Simulation summary

We ran SOGGA on orthorhombic Al3 Co1 Hf1 Ni2 Zr2 (space group Amm2) (-1% equibiaxial strain in (001)) and found that its density of states within about 0.2 eV of the Fermi level is 0.680 states/eV per atom, its energy relative to the unstrained cell is 2.265 meV/atom and its mean in-plane stress, positive in tension is -2.291 GPa. When monoclinic Ge1 Pb2 Se4 (space group P21/m) (with the lattice vectors of Ba2GeSe4) is calculated with WC, the calculated band gap is 0.88 eV. Experiment gives unstrained Ge1 Pb2 Se4 (α, monoclinic) a band gap of 1.42 eV.